DFT results

| crystal | space group | theory | atomic volume [Å^3/atom] |
|---|---|---|---|
| Ni₃CdGe₄Se₈ | No. 6 | PBE | 23.5 |